Computed values

Q: What does TASK give for an Al vacancy near the interface of Al2O3 on Al0.25Ga0.75N(0001) (6.0 Å into the Al0.25Ga0.75N from interface 1, the Ga face, (0001), of Al0.25Ga0.75N against Al2O3, at a site bonded to 4 N) (remark: one site in one model; a metastable level in HSE06; the defect moves or rebonds away from this site; the same calculation in HSE06 missed its lab check)?
A: The transition level above valence band of Al0.25Ga0.75N (+3/+2) is 0.59 eV.

Task: estimate the HSE06 hybrid DFT result for an N dangling bond (backed by two Si) with added F near the interface of Si3N4 on the polar faces of Al0.25Ga0.75N (4.6 Å into the amorphous Si3N4 from interface 2, the N face, (000-1), of Al0.25Ga0.75N against Si3N4) (remark: one site in one model; a lower structure may be missing; the passivant doesn't stay bonded at the defect; the defect moves or rebonds away from this site; a nearby site is lower; a lower state of another sort isn't counted; this method missed its lab check).
Answer: transition level above valence band of Al0.25Ga0.75N (0/-1) 1.99 eV

Task: estimate the TASK result for interstitial H near the interface of SiO2 on the polar faces of Al0.25Ga0.75N (interface 1, a-SiO2 on the metal face of Al0.25Ga0.75N(0001), 3.6 Å into the SiO2, charge +1: bonded to 1 O, charge -1: bonded to 1 Si) (remark: one site in one model; a metastable level in HSE06; the defect moves or rebonds away from this site; not converged with the cell's size; the same calculation in HSE06 missed its lab check).
Answer: transition level above valence band of Al0.25Ga0.75N (0/-1) 1.00 eV